An O atom (bonded to 2 In and 2 Ga at 1.95 to 2.25 Å) in non-crystalline In-Ga oxide of metal composition In:Ga = 1:5 (no defects, quench #4) was studied in DFT-r2SCAN (remark: such values missed their lab check; a learned potential made the glass), where its quadrupole coupling C_Q of ¹⁷O equals 2.58 MHz and its field-gradient asymmetry η equals 0.44.
diffusion of O toward the bulk at the stepped Ir(211) surface (15.1 oxygen adatoms per square nanometer (11 per cell), all left on the surface but the most weakly bound, which moves from its best buried site no deeper than 2.15 Å to its best site 2.15 to 4.3 Å deep) was studied in rev-vdW-DF2 (remark: not checked against measurements), where its overall barrier (without zero-point energy) equals 3.77 eV, its zero-point correction to the barrier equals -0.05 eV and its rate prefactor (300 °C) equals 1.3e+13 s⁻¹.
A chlorine interstitial defect (Cl<sub>i</sub>) in tungsten mononitride (No. 221) (minimum-energy configuration, Cl_N plus kicked-out N, Cl coordination 4 W + 8 N, off-lattice host N) was studied in DFT-r2SCAN, where its shortest Cl-W distance equals 2.32 Å, its shortest Cl-N distance equals 2.89 Å and its distance of Cl from the nearest ideal N site (a vacated one) equals 0.02 Å.
Within r2SCAN on HSE06 geometries, a complex of carbon at the oxygen position and carbon at the oxygen position (C<sub>O</sub>–C<sub>O</sub>) in ordered Hf<sub>0.5</sub>Zr<sub>0.5</sub>O<sub>2</sub> (No. 7) (polar orthorhombic phase, Hf and Zr in alternate (001) planes, charge -1, spin 1/2, on the O site with 2 Hf and 2 Zr at a mean 2.19 Å and the O site with 2 Hf and 2 Zr at a mean 2.19 Å, about C1 symmetry, nucleus: Hf with 6 O at 2.05 to 2.26 Å and 1 C at 2.33 Å, 3.57 Å from the atom with the most spin) (remark: hardly checked against measurements for such a metal; this charge is never the stable one; the orbital term is left out, and may be large; the isotropic part lacks core polarization) is found to have an isotropic ¹⁷⁷Hf hyperfine coupling a of 67.2 MHz and an axial ¹⁷⁷Hf hyperfine coupling b (A∥ = a + 2b) of 3.61 MHz.
Within LAK on r2SCAN geometries, an O atom (bonded to 1 In and 3 Zn; 3.06 Å from the defect) at an O vacancy (charge +2; the missing O was bonded to 2 In and 2 Zn; nearest metals In at 2.4 Å, Zn at 2.5 Å, Zn at 2.7 Å, In at 2.8 Å and Zn at 2.9 Å) in amorphous In-Zn oxide (In:Zn = 1:2) (remark: such values missed their lab check; a learned potential made the glass; includes a lasting rearrangement of the glass) is found to have a quadrupole coupling C_Q of ¹⁷O of -2.29 MHz.
Gold at the silicon position (Au<sub>Si</sub>) in 3C-carborundum (No. 216) (net magnetization 2 μB (q = -1), 1 μB (q = -2)) was studied in DFT-HSE06 (remark: the spin is unsure), where its transition level above valence band (-1/-2) equals 2.15 eV and its transition level below conduction band (-1/-2) equals 0.07 eV.
Within optB88-vdW//rev-vdW-DF2, the reaction Ru(acac)2(CO)2* → Ru(acac)2(CO)* + CO* on Ru/Si-terminated CsCl-type RuSi(110) (acac: acetylacetonate) (remark: the same calculation in rev-vdW-DF2 missed its lab check) is found to have an activation barrier from the adsorbed reactant of 0.35 eV.
Within DFT-r2SCAN, an O vacancy near the Al<sub>2</sub>O<sub>3</sub>/In-terminated InAs(001) interface (3.2 Å into the amorphous Al2O3 from interface 2, the lower cation-terminated (001) face of InAs against Al2O3, at a site bonded to 3 Al) (remark: one site in one model; shallow levels aren't counted; includes a wider rearrangement of the stack; a nearby site is lower; a lower state of another sort isn't counted; a lower structure may be missing) is found to have a stable charge across the gap of InAs of 2 e.
the reaction Ru(acac)2* → Ru(acac)* + acac* on Al/Ru-terminated RuAl(110) (acac: acetylacetonate) was studied in harmonic transition-state theory on rev-vdW-DF2 (remark: this method missed its lab check on barriers; a much lower path may exist; DFT didn't follow the whole path), where its log10 of the forward rate constant in s⁻¹ (200 °C) equals -4.3, its log10 of the forward rate constant in s⁻¹ (300 °C) equals -1.2, its log10 of the forward rate constant in s⁻¹ (400 °C) equals 1.0 and its log10 of the backward rate constant in s⁻¹ (300 °C, per site at unit coverages) equals -4.4.
Within r2SCAN on r2SCAN+rVV10 geometries, a Si atom (in Cl2HOSi; bonded to O and 2 Cl, and to O of the surface) of the adsorbed product of the step O-SiCl3* + H2O → O-SiCl2(OH)* + HCl (earlier: SiCl4 binds at O-H and loses Cl as HCl) on OH-terminated amorphous InGaZnO<sub>4</sub> (6.9 OH nm⁻²) (θ = 0.86 nm⁻²) (remark: one small patch, and a learned potential made the glass; the surface is metastable, as it has a lower form; the product may have lower forms) is found to have a Bader charge of Si (ground state) of 3.07 e, a Bader charge of Si (with the core hole, counting its charge) of 2.91 e and an adsorbate's gain of Bader electrons with the core hole (which overstates the charge transfer) of 0.31.
Within HSE06 + a hydrogenic model with r2SCAN's band mass, Te on As's site in InAl3As4 (P-43m) (an ordered alloy) (remark: this method missed its lab check) is found to have a transition level above valence band (+1/0) of 2.10 eV and a transition level below conduction band (+1/0) of 0.06 eV.
The reaction H2O(g) → OH* + H* (dissociative adsorption; OH goes to the In atom and H to the P atom) at two bonded surface atoms (bare In and bare P) on bare A face of InP(111) reconstructed with 2×2 periodicity (periodic surface cell, 1.80 nm²) was studied in ωB97M-V//r2SCAN+rVV10 (remark: not checked against measurements), where its adsorption energy before reaction (negative if bound) equals -0.53 eV and its reaction energy (from the separated reactants to the product) equals -0.30 eV.
the Ge-Ge bond oxidation by aqueous H<sub>2</sub>O<sub>2</sub> in wet etching of germanium (modeled as a Ge(OH)F<sub>2</sub>-GeH<sub>3</sub> cluster) (microsolvated by 3 additional H2O, etchant at 1 M, multistep oxidative route, not the lowest identified) was studied in ωB97M-V/C-PCM//B3LYP-D4 (remark: this method missed its lab check; ωB97M-V's barriers for Ge and SiGe are far above those from measured etch rates), where its Gibbs energy barrier at 25 °C (largest rise from the reactants or any minimum reached first) equals 103.6 kJ/mol.
Cl at a subsurface interstitial site of the Si-terminated hexagonal-phase MoSi<sub>2</sub>(10-11) surface (1.4 chlorine atoms per nm², in the most stable of the sites lying up to 2.15 Å under the surface) was studied in rev-vdW-DF2 (remark: metastable, as a structure with a displaced host atom lies over 1 eV lower), where its vibrational frequency of Cl in the fixed host (lowest of three modes) equals 250 cm⁻¹, its vibrational frequency of Cl in the fixed host (middle of three modes) equals 316 cm⁻¹ and its vibrational frequency of Cl in the fixed host (highest of three modes) equals 396 cm⁻¹.
CH<sub>2</sub>CH<sub>2</sub>I adsorbed on Mo(110) with an Cl precoverage of 8.9 nm⁻² (cell cross-section 1.12 nm^2) was studied in r2SCAN+rVV10//rev-vdW-DF2 (remark: the same calculation in rev-vdW-DF2 missed its lab check on clean surfaces; the layer rearranges into a higher form than its reference, and a lower one may exist; an adsorbed state may be short-lived), where its change in adsorption energy from the clean surface (positive if weaker) equals 1.46 eV.
Within rev-vdW-DF2, the CHCHCHCCHCH/Rh(100) adsorption system (remark: this method missed its lab check) is found to have a formation energy (against CH4(g) and H2(g)) of 4.73 eV.